Compound, Space group, Functional, Mass-specific isochoric heat capacity at 298 K [J g⁻¹ K⁻¹]
Cs2Ga2As2O, No. 12, r²SCAN+rVV10, 0.285
rhombohedral MoS2, -, r²SCAN+rVV10, 0.390
Tl2TeI6, No. 14, r²SCAN+rVV10, 0.171
Mg2MnSbO6, No. 1, r²SCAN+U, 0.571